Calculated properties

Ca2LaSi6 (space group P6/mmm) by GGA-PBEsol → theoretical bandgap energy 0.00 eV